DFT results

At the r2SCAN level, an O atom (bonded to 2 Ga and 1 Zn; 2.94 Å from the defect) at an O vacancy holding one H (charge +1; as H on metal; the missing O was bonded to 2 Ga and 2 Zn; nearest metals Ga at 1.8 Å, Ga at 1.9 Å, Zn at 2.6 Å, Zn at 3.3 Å and Zn at 3.6 Å) in amorphous InGaZnO4 of low density (5.24 g/cm³) (remark: not checked against measurements; a learned potential made the glass; without the cell's charged background, about 0.2 eV higher per unit of positive charge; with the core hole its sign may differ) shows an initial-state O 1s binding-energy shift (relative to its element's mean in the defect-free film) of 0.61 eV and an initial-state O 1s binding-energy shift (relative to the same atom without the defect) of 0.22 eV.

At the transition-state theory on r2SCAN+rVV10 level, one Ar atom in densified a-SiO2 (in the ring of 8 Si and 8 O forming one cell's limiting constriction, whose centre lies 1.71 Å from the nearest atom of the undistorted network, shortest contact 2.52 Å for Ar···O) (remark: not checked against measurements; the glass is a bond-switching model; uncertain by an order of magnitude or more; a real film may be far more permeable) shows a log10 of the permeability in mol/(m s Pa) (that cell's, dilute gas, 25 °C) of -48.9, a log10 of the permeability in mol/(m s Pa) (that cell's, dilute gas, 200 °C) of -36.1, a log10 of the permeability in mol/(m s Pa) (that cell's, dilute gas, 400 °C) of -29.6 and a log10 of the permeability in mol/(m s Pa) (that cell's, dilute gas, 900 °C) of -23.1.